First-principles data

Ta3Fe7NiPt (space group P3m1, no. 156)
functional: r²SCAN
bulk modulus B0: 182 GPa

BaSn2Cl6 (space group P-31m, no. 162)
functional: HSE
calculated electronic band gap: 3.80 eV